Within DFT (PBEsol), Li2AlGaO4 [C2221] is found to have a formation energy of -2.41 eV atom⁻¹.
NiRu3Si8 [Pm-3m, cubic] was studied in optB88-vdW, where its formation energy equals -0.20 eV atom⁻¹.